DFT results

CeNi3In6 (space group Pmmn) by r²SCAN → volume 19.9 Å³/atom